Computed values

ordered In₀.₆Ga₀.₄As₀.₆Sb₀.₄ in F222, no. 22 / DFT-r2SCAN / lattice constant a 6.106 Å / lattice constant b 6.107 Å / lattice constant c 30.74 Å